Task: estimate the DFT-r2SCAN result for Sc10NiZn3 [P63/mmc].
Answer: net moment 0.0 μB per atom